the CHC(O)CHCC* + O* → CCCHC(C)O* + OH* step on the (100) surface of Rh was studied in RPBE//rev-vdW-DF2, where its E_TS − E_IS, with the reactants adsorbed separately as the initial state equals 0.65 eV.

Within RPBE//rev-vdW-DF2, Ni(tmeda)Cl2* + AlH2* -> Ni(tmeda)Cl* + AlH2Cl* on the Al-terminated (10-11) surface of Ni2Al3 (tmeda: tetramethylethylenediamine) (remark: a lower path, on which other bonds change too, may exist) is found to have an E_TS − E_IS, with the reactants adsorbed separately as the initial state of 0.60 eV.

Within optB88-vdW//rev-vdW-DF2, the surface reaction H2O* + I* → HI* + OH* on an Al/Cu-terminated θ-CuAl2(101) slab (remark: the same calculation in rev-vdW-DF2 missed its lab check) is found to have an E_TS − E_IS, with the reactants adsorbed separately as the initial state of 0.75 eV.

Within optB88-vdW//rev-vdW-DF2, PtF* + H* → Pt* + HF* on Pt(111) (remark: the same calculation in rev-vdW-DF2 missed its lab check; the saddle is only one stage's, and another may be higher; DFT didn't follow the whole path) is found to have an E_TS − E_IS, with the reactants adsorbed separately as the initial state of 0.44 eV.

Within optB88-vdW//rev-vdW-DF2, the reaction RuCl2(CO)3* + Si* → RuCl(CO)3* + SiCl* on Ru(0001) precovered with 12.6 Si per nm² (1.59 nm² cell) (remark: the same calculation in rev-vdW-DF2 missed its lab check on clean surfaces' barriers; the surface itself rearranges; an adsorbed state may be short-lived; it may split as it lands; the layer has a lower arrangement that the search missed; the barrier may be far too high, as the path may not begin at the reactant's lowest pose; the search may have missed a lower arrangement of the layer) is found to have an E_TS − E_IS, with the reactants adsorbed separately as the initial state of 0.84 eV.

the step in which adsorbed Hf(NH2)Br3 and adsorbed H react to give adsorbed Hf(NH2)Br2 and adsorbed HBr on Hf/N-terminated HfN(100) was studied in optB88-vdW//rev-vdW-DF2 (remark: the same calculation in rev-vdW-DF2 missed its lab check; a lower path, on which other bonds change too, may exist; freeing the products takes more than this barrier; a reactant or product has no intact minimum), where its E_TS − E_IS, with the reactants adsorbed separately as the initial state equals 3.29 eV.

the CH3C(CH)(O)O* + O* → CH3C(C)(O)O* + OH* step on the (100) surface of Ir was studied in r2SCAN+rVV10//rev-vdW-DF2 (remark: the same calculation in rev-vdW-DF2 missed its lab check), where its E_TS − E_IS, with the reactants adsorbed separately as the initial state equals 0.78 eV.

Within r2SCAN+rVV10//rev-vdW-DF2, the MoI2* + H* → MoI* + HI* step on the (111) surface of Mo (remark: the same calculation in rev-vdW-DF2 missed its lab check) is found to have an E_TS − E_IS, with the reactants adsorbed separately as the initial state of 2.78 eV.